Computed values

At the DFT (LDA) level, tetragonal TiO2 (space group P42/nmc) (remark: doubtful) shows a hole effective mass (harmonic mean over directions) of 1.030 m_e. When TiO2 (anatase, I41/amd) is measured, the hole mass is 0.8 m_e.
At the LAK level, SrZrPd2Sb2 (space group R3m) shows a cell volume per atom of 25.7 Å3/atom.
At the SevenNet-0 (machine-learned potential) level, hexagonal InAlS3 (space group P63/mmc) shows a C44 of 32.66 GPa, a Poisson's ratio (Voigt–Reuss–Hill average) of 0.369, a vL (polycrystal) of 5.324 km s⁻¹, a transverse acoustic velocity vT in polycrystalline form of 2.425 km s⁻¹ and a θD^el of 293.9 K.
At the DFT (LDA) level, orthorhombic Sr2CaZr3O9 (space group Cmmm) shows a ΔHf of -3.61 eV per atom.
At the DFT-PBEsol level, AgCu3In2 (space group Amm2) (+2.4% biaxial strain in the (001) plane) shows an a-axis length of 4.691 angstrom, a lattice parameter b of 4.715 angstrom, a lattice parameter c of 8.624 angstrom, a ρ of 9.196 g/cm3, an average distance from each atom to its closest neighbor of 2.679 angstrom and a min. Ag–1NN distance of 2.658 angstrom.
According to PET-OMat-S (machine-learned potential), trigonal S (space group P3121) has a G_VRH of 3.79 GPa, a VRH Young's modulus of 9.27 GPa, a C11 of 2.63 GPa, a C12 of 0.08 GPa, a C13 of 0.03 GPa and a C33 of 83.14 GPa. As measured, S (Fddd) has a Young's modulus of 19.4 GPa. As measured, S (orthorhombic, Fddd) has a shear modulus of 5.3 GPa (single crystal, 298 K, isotropic aggregate value).
At the DFT-PBE level, hexagonal Y2Fe3Co4B3 (space group P6/mmm) shows a cell volume per atom of 11.8 Å3/atom.
According to DFT-PBEsol, orthorhombic Cu3Ni3In2Sb2 (space group Pmm2) (-2.4% isotropic strain within the (001) plane) has an a-axis length of 4.079 angstrom, a lattice parameter b of 5.091 angstrom, a lattice parameter c of 7.510 angstrom, a ρ of 8.941 g/cm3, an average distance from each atom to its closest neighbor of 2.467 angstrom and a min. In–1NN distance of 2.547 angstrom.